First-principles data

DFT (PBEsol) run on hexagonal yttrium gold phosphide YAuP (P-6m2) finished: electronic DOS in a window of about ±0.2 eV centered on the Fermi energy = 0.513 states/eV per atom, mean Fermi speed = 4.783 10⁵ m/s, shear modulus (VRH average) = 50.97 GPa, E_Hill = 133.3 GPa, c11 = 211.2 GPa, c12 = 131.2 GPa
r2SCAN-L run on trigonal zirconium titanium nitride ZrTiN2 (P-3m1) finished: electronic DOS in a window of about ±0.2 eV centered on the Fermi energy = 0.364 states/eV per atom
r2SCAN+SOC run on A15 V3Pt finished: electronic DOS in a window of about ±0.2 eV centered on the Fermi energy = 1.312 states/eV per atom
optB86b-vdW run on trigonal CoNiCuSn2 intermetallic (P3m1), +2% biaxial strain in the (11-20) plane finished: electronic DOS in a window of about ±0.2 eV centered on the Fermi energy = 0.598 states/eV per atom, E(ε) − E(0) = 7.420 meV atom⁻¹, mean in-plane normal stress in the tension-positive convention = 3.703 GPa
PBEsol+SOC run on rhombohedral vanadium indium oxide VInO2 (R-3m) finished: electronic DOS in a window of about ±0.2 eV centered on the Fermi energy = 0.835 states/eV per atom, largest on-site spin moment = 1.610 Bohr magnetons, largest single-atom μ_orb (magnitude) = 0.058 Bohr magnetons
r2SCAN+rVV10 run on hexagonal scandium aluminum nitride Sc3AlN (P6_3/mmc) finished: electronic DOS in a window of about ±0.2 eV centered on the Fermi energy = 0.799 states/eV per atom
DFT (LDA) run on rhombohedral CoCu3 intermetallic (R-3m) finished: electronic DOS in a window of about ±0.2 eV centered on the Fermi energy = 0.747 states/eV per atom, mean Fermi speed = 3.905 10⁵ m/s, spin polarization near EF = -50.30 %, largest on-site spin moment = 1.395 Bohr magnetons
r2SCAN+SOC run on VW2 (I4/mmm), +1.5% shear strain between [001] and [110] finished: electronic DOS in a window of about ±0.2 eV centered on the Fermi energy = 0.452 states/eV per atom, mean Fermi speed = 6.491 10⁵ m/s, E(ε) − E(0) = 0.920 meV atom⁻¹, τ = 1.358 GPa
DFT (PBEsol) run on monoclinic molybdenum arsenide MoAs2 (C2/m), at 20 GPa finished: electronic DOS in a window of about ±0.2 eV centered on the Fermi energy = 0.280 states/eV per atom, shear modulus (VRH average) = 121.9 GPa, E_Hill = 313.5 GPa, Voigt-Reuss-Hill Poisson ratio ν_VRH = 0.286, polycrystalline P-wave velocity = 6.696 km/s, isotropic aggregate VS = 3.665 km/s
hybrid DFT (HSE06) run on Au3InSb2 (I4/mmm), +5.4% shear strain between [100] and [001] finished: electronic DOS in a window of about ±0.2 eV centered on the Fermi energy = 0.318 states/eV per atom
r2SCAN+rVV10 run on CdSnO2 (I-42d) finished: electronic DOS in a window of about ±0.2 eV centered on the Fermi energy = 0.150 states/eV per atom
LDA (VWN) run on orthorhombic cobalt boride CoB (Pnma) finished: electronic DOS in a window of about ±0.2 eV centered on the Fermi energy = 0.208 states/eV per atom
r2SCAN+SOC run on tetragonal strontium silver gallium germanide SrAg2GaGe (I4mm) finished: electronic DOS in a window of about ±0.2 eV centered on the Fermi energy = 0.369 states/eV per atom
hybrid DFT (HSE06) run on TiPd3 (I4/mmm) finished: electronic DOS in a window of about ±0.2 eV centered on the Fermi energy = 0.297 states/eV per atom, mean Fermi speed = 5.517 10⁵ m/s
optB88-vdW run on tetragonal ScAgPdIn intermetallic (I-4m2), on the lattice of ScIrPdIn finished: electronic DOS in a window of about ±0.2 eV centered on the Fermi energy = 0.534 states/eV per atom, mean Fermi speed = 4.680 10⁵ m/s
DFT (LDA) run on cubic Rh2CuSn intermetallic (Fm-3m), on the lattice of Rh2CuGe finished: electronic DOS in a window of about ±0.2 eV centered on the Fermi energy = 0.343 states/eV per atom, mean Fermi speed = 5.688 10⁵ m/s
DFT (r2SCAN) run on Pt2Ag (I4/mmm) finished: electronic DOS in a window of about ±0.2 eV centered on the Fermi energy = 1.105 states/eV per atom, mean Fermi speed = 3.518 10⁵ m/s, direction-averaged ωp = 6.024 eV, bare in-plane plasma frequency ωp,ab = 6.722 eV, c-axis Drude plasma frequency = 4.300 eV, direction-averaged ρλ = 7.056 10⁻¹⁶ Ω m²
OFR2 run on cubic CaMgZnAl intermetallic (F-43m), at 3 GPa finished: electronic DOS in a window of about ±0.2 eV centered on the Fermi energy = 0.282 states/eV per atom, mean Fermi speed = 9.569 10⁵ m/s
DFT (LDA) run on trigonal Sn2SSe2Te (P3m1) finished: electronic DOS in a window of about ±0.2 eV centered on the Fermi energy = 0.273 states/eV per atom
DFT (PBEsol) run on orthorhombic mercury tin selenide HgSnSe (Cmme) finished: electronic DOS in a window of about ±0.2 eV centered on the Fermi energy = 0.134 states/eV per atom
HSEsol run on Sr2AgAuCo2Si4 (C222) finished: electronic DOS in a window of about ±0.2 eV centered on the Fermi energy = 0.294 states/eV per atom, spin polarization near EF = -11.14 %, largest on-site spin moment = 1.973 Bohr magnetons
DFT (r2SCAN) run on tetragonal RuNi3 intermetallic (I4/mmm) finished: electronic DOS in a window of about ±0.2 eV centered on the Fermi energy = 1.427 states/eV per atom, mean Fermi speed = 2.272 10⁵ m/s
hybrid DFT (HSE06) run on orthorhombic VRu3 intermetallic (Pmm2) finished: electronic DOS in a window of about ±0.2 eV centered on the Fermi energy = 0.691 states/eV per atom, mean Fermi speed = 4.239 10⁵ m/s
r2SCAN+SOC run on orthorhombic MgGaAl intermetallic (Imma) finished: electronic DOS in a window of about ±0.2 eV centered on the Fermi energy = 0.338 states/eV per atom